Computed values

With r2SCAN meta-GGA, we obtain for the (111) surface of ScZr2Co (space group Pnma) (no spin) a workfunction of 3.25 eV.
Calculations on the (101) face of Ta8Ti (space group I4/mmm) with DFT (PBEsol) yield a workfunction of 3.89 eV.
Calculations on the (01-12) face of Cu3O2 (space group R-3m) with r2SCAN meta-GGA yield a workfunction of 5.70 eV.
Calculations on the (01-15) face of Hf3YN4 (space group R-3m) with r2SCAN meta-GGA yield a workfunction of 2.40 eV.
Calculations on the (20-1) face of Zr2NiS4 (space group C2/m) with r2SCAN meta-GGA yield a workfunction of 4.95 eV.
With r2SCAN+rVV10, we obtain for the (10-1) surface of Sc6N5 (space group C2/m) a workfunction of 2.58 eV.
Calculations on the (01-15) surface of La4Bi3Te (space group R-3m) with r2SCAN+rVV10 yield a workfunction of 3.38 eV.
With r2SCAN meta-GGA, we obtain for the (041) face of BeTa (space group Cmcm) a workfunction of 4.56 eV.
Calculations on the (102) face of PtZrGe2 (space group P4/nmm) with r2SCAN meta-GGA yield a workfunction of 4.60 eV.
With DFT (PBEsol), we obtain for the (10-10) face of Nb3AsTe3 (space group P63/m) a workfunction of 4.74 eV.
With r2SCAN meta-GGA, we obtain for the (001) face of HgPt5P (space group P4/mmm) a workfunction of 5.44 eV.
Calculations on the (100) face of AgPTe (space group Pnma) with r2SCAN meta-GGA yield a workfunction of 4.47 eV.